Simulation summary

We ran DFT (PBE) on TiAs [F-43m] and found that its volume per atom is 23.9 Å3/atom.
We ran WC on InGa3N4 [P3m1] and found that its harmonic average of the effective mass of holes over crystal directions is 0.384 mₑ.